Computed values

[rev-vdW-DF2] reaction Ta(NH3)(Cp)* → Ta(Cp)* + NH3* on N-terminated ε-TaN(10-11) (remark: the barrier may be far too high, as the path may not begin at the reactant's lowest pose): d(Ta–N) at the transition state for the bond being cleaved = 2.98 Å, abs(ν_imag) at the TS, rigid slab = 80 cm-1, net adsorbate charge at the transition state from Bader analysis = 0.73 e, ZPE correction to Ea,fwd = 0.05 eV